Calculated properties

| Crystal | Space group | System | Method | Remark | Result |
|---|---|---|---|---|---|
| CoSe2 | C2/m | (100) surface, 8.8 Å film | HSE | - | average DOS within approximately ±0.2 eV of the Fermi level 0.467 states/eV per atom |
| ZrS | P4/nmm, No. 129 | (1 0 0) slab, 12.5 Å film | MS1 | - | average DOS within approximately ±0.2 eV of the Fermi level 0.474 states/eV per atom |
| NiTbMg | Cmcm, No. 63 | - | HSE | - | average DOS within approximately ±0.2 eV of the Fermi level 0.496 states/eV per atom; spin polarization near E_F -1.73 %; largest atomic spin magnetic moment 6.093 μB |
| Zn5PdPt4 | P4/mmm, No. 123 | (1 1 0) slab, 8.0 Å film | r2SCAN+SOC | doubtful | average DOS within approximately ±0.2 eV of the Fermi level 0.422 states/eV per atom |
| ScCaSe2 | P4/mmm, No. 123 | (1 1 0) slab, 14.0 Å film | r²SCAN | - | average DOS within approximately ±0.2 eV of the Fermi level 0.447 states/eV per atom |
| MoTaN2 | P-3m1, No. 164 | - | mBEEF | - | average DOS within approximately ±0.2 eV of the Fermi level 0.395 states/eV per atom; Fermi-surface average of v_F 6.205 10⁵ m/s |
| Al4Mo | I4/m, No. 87 | (1 0 0) slab, 16.4 Å film | HISS | - | average DOS within approximately ±0.2 eV of the Fermi level 0.307 states/eV per atom |
| Zn6CuZr2 | P-3m1, No. 164 | - | r2SCAN+SOC | - | average DOS within approximately ±0.2 eV of the Fermi level 0.532 states/eV per atom |
| Sc3SiN | - | film with its surfaces parallel to the (100) planes, about 9 Å thick (on the ordered crystal's own axes), with Lu for the outermost Sc | GGA-PBEsol | - | average DOS within approximately ±0.2 eV of the Fermi level 0.853 states/eV per atom |
| Bi4Hf5 | I4/m, No. 87 | (0 0 1) slab, 5.7 Å film | GGA-PBEsol | - | average DOS within approximately ±0.2 eV of the Fermi level 1.290 states/eV per atom |
| Zn6NiIrBa2 | R-3m, No. 166 | (11-20) slab, 9.9 Å film | LDA | - | average DOS within approximately ±0.2 eV of the Fermi level 0.452 states/eV per atom |
| Cu6Pt | R-3, No. 148 | (11-20) slab, 10.2 Å film | HSE | - | average DOS within approximately ±0.2 eV of the Fermi level 0.257 states/eV per atom |